Computed values

Task: estimate the r²SCAN result for MgInAlO4 (space group R3m) (+2% axial strain in the [0001] direction).
Answer: length of lattice vector a 3.262 Å, unit cell dimension c 25.61 Å, density 4.859 g/cm^3, avg. NN distance rNN 1.952 Å, shortest Al–X distance (X in the first shell) 1.878 Å and maximum first-shell bond length around aluminum 1.883 Å

Task: estimate the HSE06 result for ordered K0.25Rb0.75SrBi (space group I4mm) (biaxial ε∥ = +1.2%, (001) plane).
Answer: length of lattice vector a 8.201 Å, unit cell dimension c 17.27 Å, density 4.238 g/cm^3, avg. NN distance rNN 3.479 Å, shortest Sr–X distance (X in the first shell) 3.381 Å and maximum first-shell bond length around strontium 3.403 Å

Task: estimate the r²SCAN result for TiTaGaC (space group P-3m1) (-1.5% biaxial strain in the (0001) plane).
Answer: length of lattice vector a 3.040 Å, unit cell dimension c 13.62 Å, density 9.467 g/cm^3, avg. NN distance rNN 2.296 Å, shortest Ta–X distance (X in the first shell) 2.161 Å and maximum first-shell bond length around tantalum 2.161 Å

Q: What does r²SCAN give for Ga2NAs (space group Pmc2_1)?
A: The length of lattice vector a is 3.584 Å, the cell parameter along the b axis is 6.222 Å, the unit cell dimension c is 5.865 Å, the density is 5.799 g/cm^3, the avg. NN distance rNN is 2.099 Å and the average nearest-neighbor distance around N (CN = 4) is 2.019 Å.